First-principles data

Compound  System  Theory  Remark  Result
bare Cu(111)  reaction [C2H2N3]* + Ru(tmm)(CO)3 → [C2H2N3]Ru(tmm)(CO)2* + CO (Ru(tmm)(CO)3 = tricarbonyl(trimethylenemethane)ruthenium) at a full inhibitor layer of 1,2,4-triazole (bound by triazole → C2H2N3* + ½ H2; 5.4 per nm²), 1.48 nm² cell, gas at 10 Pa  transition-state theory on r2SCAN+rVV10  not checked against measurements; with estimated vibrations  Arrhenius activation energy of desorption of the gaseous product (250 °C) 0.31 eV; log10 of the prefactor of desorption of the gaseous product in s⁻¹ (250 °C) 14.5; log10 of the rate constant of desorption of the gaseous product in s⁻¹ (250 °C) 11.5
non-crystalline HfO2 with an areal fluorine density of 6.7 atoms nm⁻²  reaction F* + HfCp(NMe2)3 → NMe2* + Hf(C5H5)F(NMe2)2 (HfCp(NMe2)3 = (cyclopentadienyl)tris(dimethylamido)hafnium), 1.19 nm² cell, gas at 10 Pa  transition-state theory on r2SCAN+rVV10  not checked against measurements; one patch of a glass that a learned potential made; the slab has a lower form  Arrhenius activation energy of desorption of the gaseous product (250 °C) 1.32 eV; log10 of the prefactor of desorption of the gaseous product in s⁻¹ (250 °C) 20.3; log10 of the rate constant of desorption of the gaseous product in s⁻¹ (250 °C) 7.6
amorphous SiO2 carrying chemisorbed O-MoH(C5H5)2* (from MoCp2H2 + O-H*, H2 eliminated), 4.1 OH per nm²  reaction MoH(C5H5)2* + H2 → MoH2(C5H5)2* + H* (with that H on an atom that held the fragment, and then MoC10H12 leaves to the gas), 1.45 nm² cell, gas at 10 Pa  transition-state theory on optB88-vdW//r2SCAN+rVV10  not checked against measurements; one patch of a glass that a learned potential made; the precursor's own reaction is doubtful; the slab has a lower form  Arrhenius activation energy of desorption of the gaseous product (250 °C) 1.28 eV; log10 of the rate constant of desorption of the gaseous product in s⁻¹ (250 °C) 6.3
wurtzite CoO(0001) with 5.7 bridging OH per nm² (a model of cobalt's native oxide), carrying the product of Ru(EtCp)2 → C14H17Ru* + H* (by C-H scission, and then H2O leaves to the gas, taking the surface's OH with it)  reaction Ru(EtCp)(C7H8)* + H2 → RuH(C7H8)* + EtCpH, 1.40 nm² cell, gas at 10 Pa  transition-state theory on rev-vdW-DF2//r2SCAN+rVV10  not checked against measurements; other bonds change too; the precursor's own reaction is doubtful; this method nearly closes the oxide's gap  Arrhenius activation energy of desorption of the gaseous product (250 °C) 0.69 eV; log10 of the rate constant of desorption of the gaseous product in s⁻¹ (250 °C) 10.9
TiN(100) (clean surface)  reaction C2F3O2* → CF3* + CO2 at a full inhibitor layer of CF3COOH (bound by CF3COOH → C2O2F3* + ½ H2; 5.6 per nm²), 1.78 nm² cell  transition-state theory on r2SCAN+rVV10  this method missed its lab check on layers' densities and losses; with estimated vibrations  Arrhenius activation energy of desorption of the gaseous product (250 °C) 0.53 eV; log10 of the prefactor of desorption of the gaseous product in s⁻¹ (250 °C) 16.2; log10 of the rate constant of desorption of the gaseous product in s⁻¹ (250 °C) 11.1
non-crystalline Si3N4 with 4.3 surface NH2 and 4.3 surface NH per square nanometer  reaction N-H* + NiCp2 → N-Ni(C5H5)* + CpH (NiCp2 = bis(cyclopentadienyl)nickel), 1.16 nm² cell, gas at 10 Pa  transition-state theory on rev-vdW-DF2//r2SCAN+rVV10  not checked against measurements; its edge-sharing tetrahedra may be unusually reactive; one patch of a glass that a learned potential made; the slab has a lower form  Arrhenius activation energy of desorption of the gaseous product (250 °C) 0.84 eV; log10 of the rate constant of desorption of the gaseous product in s⁻¹ (250 °C) 11.1
amorphous WO3 with 4.1 OH/nm² (model of the native oxide on W)  reaction O-H* + Hf(NMe2)4 → O-Hf(NMe2)3* + HNMe2 (Hf(NMe2)4 = tetrakis(dimethylamido)hafnium) at a full inhibitor layer of 3-hexyne (bound by hexyne + H* → C6H11*; 2.7 per nm²), less one molecule per cell,, 1.46 nm² cell, gas at 10 Pa  transition-state theory on r2SCAN+rVV10  not checked against measurements; one patch of a glass that a learned potential made; other bonds change too; with estimated vibrations  Arrhenius activation energy of desorption of the gaseous product (250 °C) 0.62 eV; log10 of the prefactor of desorption of the gaseous product in s⁻¹ (250 °C) 17.2; log10 of the rate constant of desorption of the gaseous product in s⁻¹ (250 °C) 11.1